DFT results

* otherwise H-covered Si(110), loss peak (mostly the Si-H stretch of SiH bonded to three Si) in the infrared difference spectrum (after less before, reacting groups only, field normal to the surface, 20 cm-1 line width) of the step SiH3* → SiH* + H2(g) (at two bonded surface atoms (Ge-SiH3 and Ge-H)), 1.3 nm² cell: r2SCAN+rVV10 (remark: not checked against measurements; this method's intensities are noisy on Si and Ge, and weak ones by twofold or more; the product may have lower forms) infrared intensity lost (per cell, as that of one line of the same height) 9.4 km/mol
* isolated neutral Be–Ba atom pair, lowest electronic state found, relative to the separate atoms: scalar-relativistic Hartree-Fock (remark: not checked against measurements) interaction energy (0.125 Å apart) 10156.7 eV, interaction energy (0.15 Å apart) 7420.8 eV, interaction energy (0.2 Å apart) 4346.3 eV, interaction energy (0.25 Å apart) 2720.4 eV, interaction energy (0.3 Å apart) 1801.2 eV, interaction energy (0.35 Å apart) 1258.4 eV
* α-quartz SiO2 [P3221, trigonal], (Ga(Si)–P(Si)) defect complex, charge -1, spin 1/2, about C1 symmetry, nucleus: O with 1 P at 1.60 Å and 1 Si at 1.61 Å, 1.6 Å from the atom with the most spin: r2SCAN on HSE06 geometries (remark: this charge is never the stable one) quadrupole coupling eQVzz/h of ¹⁷O -7.39 MHz, net spin on the atom (in its Voronoi cell) 0.025 electrons
* the transition state of the gas-phase oxidative addition PtCl2(CO)2 + SiH2Cl2 → Pt(SiH2Cl)Cl3(CO)2, singlet path: ωB97X-D3(BJ) magnitude of the imaginary frequency 142 cm-1, total Hirshfeld charge on the first reactant's atoms 0.10 e
* reaction MoCp(NH)* + H* → Mo(NH)* + CpH* on Mo/N-terminated β-Mo2N(001): harmonic transition-state theory on RPBE//rev-vdW-DF2 (remark: the program warned about an electronic state; the saddle is only one stage's, and another may be higher; the barrier may be too low, as DFT didn't follow the whole path; DFT didn't follow the whole path; the saddle is mainly another motion than the bond's breaking) log10 of the backward rate constant in s⁻¹ (300 °C, per site at unit coverages) 3.7
* a-Si3N4 slab terminated by NH2 (4.3 nm⁻²) and NH (4.3 nm⁻²), reaction [C5H7O2]* + HfCp2Me2 → Me* + [C5H7O2]Hf(C5H5)2Me (HfCp2Me2 = bis(cyclopentadienyl)dimethylhafnium) at a full inhibitor layer of acetylacetone (enol) (bound by Hacac + NH2* → C5H7O2* + NH3; 3.4 per nm²), less one molecule per cell,, 1.16 nm² cell, gas at 10 Pa: transition-state theory on r2SCAN+rVV10 (remark: not checked against measurements; from a constrained structure, not a true saddle; its edge-sharing tetrahedra may be unusually reactive; one patch of a glass that a learned potential made; the slab has a lower form; with estimated vibrations) log10 of the prefactor of the reaction from the adsorbed state in s⁻¹ (250 °C) 10.9, log10 of the rate constant of the reaction from the adsorbed state in s⁻¹ (250 °C) -31.9
* [ReO4]⁻(aq), tetrahedral, singlet: ωB97M-V/SMD//B3LYP-D4 with 12 explicit outer waters mean total intrinsic atomic orbital charge on the outer waters -0.21 e
* gas-phase dissociative ionization e⁻ + SH(OiPr) → SH⁺ + OiPr + 2 e⁻: ωB97M-V//ωB97X-D3(BJ) (remark: not checked against measurements) thermochemical threshold energy at 0 K 13.01 eV
* an O vacancy with added N near the interface of amorphous HfO2 on amorphous InGaZn4O7, 0.6 Å into the amorphous InGaZn4O7 from interface 1: r²SCAN (remark: one site in one model; a nearby site is lower; a lower state of another sort isn't counted; includes a wider rearrangement of the stack; a lower structure may be missing; not checked against measurements) binding energy (positive if bound) relative to a free N atom (Fermi level at the VBM of amorphous InGaZn4O7) 1.76 eV, binding energy (positive if bound) relative to a free N atom (Fermi level at mid-gap of amorphous InGaZn4O7) 2.42 eV, binding energy (positive if bound) relative to a free N atom (Fermi level at the CBM of amorphous InGaZn4O7) 4.11 eV
* gas-phase dissociative ionization e⁻ + BMe3(OH2) → BMe2(OH2) + CH3⁺ + 2 e⁻: PBE0-D3(BJ)//ωB97X-D3(BJ) (remark: not checked against measurements) thermochemical threshold energy at 0 K 14.10 eV
* the Σ17 (410)[001] symmetric tilt grain boundary in diamond-cubic C: r²SCAN radius of the largest interstitial hole, to the nearest nucleus 1.81 Å
* the gas-phase reaction Ir(C5Me5)(C2H4)2 + H2 → IrH(C2H4)2 + C5Me5H: r2SCAN-D4//PBE0-D3(BJ) (remark: not checked against measurements) reaction enthalpy at 298 K 191.5 kJ/mol
* F_O in amorphous In-Ga-Zn-O (In:Ga:Zn = 10:1:1), at an O site originally bonded to Zn at 2.03 Å, In at 2.13 Å, In at 2.16 Å, In at 2.37 Å: HISS (remark: a learned potential made the glass; not checked against measurements; one site in one model) reaction energy of filling the O vacancy (negative if favourable) (from ½F2, charge 0 when empty and +1 when filled, Fermi level at the conduction band minimum) -4.29 eV, reaction energy of filling the O vacancy (negative if favourable) (from ½F2, charge +2 when empty and +1 when filled, Fermi level at the conduction band minimum) -4.28 eV
* anatase TiO2 with 4 Ge for Ti in 8 formula units, one quasi-random cell, stress-free: DFT-LDA (remark: the same calculation in r2SCAN+rVV10 missed its lab check; these methods wrongly put other TiO2 phases below rutile) energy relative to the rutile phase 85.2 meV per formula unit
* reaction RuH2(CO)2(g) → RuH(CO)2(g) + H(g): PBE0-D3(BJ)//ωB97X-D3(BJ) (remark: not checked against measurements) bond dissociation energy at 0 K 2.82 eV
* a-Si:H supercell of composition H12Si108 (hydrogen atomic fraction 10%), reaction Si-Si + NH3 → Si-NH2 + H-Si of one molecule with one Si-Si bond, at one 2.45 Å bond picked for a low product, with the attacked Si bonded to 1 H and 3 Si, and the leaving Si to 4 Si at angles of 109°, 119° and 122° to the bond, at the transition state: r2SCAN+rVV10 (remark: a learned potential made the glass; the highest of 2 saddles) imaginary wavenumber with the rest of the glass held still 1091 cm-1, distance from the attacked Si to the leaving Si 3.39 Å, distance from the attacked Si to the molecule's N 1.78 Å, distance from the molecule's N to the transferred H 1.30 Å, distance from the leaving Si to the transferred H 1.83 Å